Simulation summary

Crystal, Space group, Functional, Remark, Energy of mixing from Pb2HgSnTe4 and Pb2HgSnSe4 in the P2/m structure [meV/atom]
SnHgPb2Te3Se, Pm, r2SCAN meta-GGA, doubtful: the cell and its end members may not have kept one structure, -15.78
SnHgPb2TeSe3, Pm, PET-MAD-S 1.6 (machine-learned potential), doubtful: the cell and its end members may not have kept one structure, 1.426